Q: What does rev-vdW-DF2//PBE0-D3(BJ) give for the gas-phase reaction Al(C2H5)2I → Al(C2H5)2 + I (remark: not checked against measurements)?
A: The reaction enthalpy at 298 K is 345.1 kJ mol⁻¹.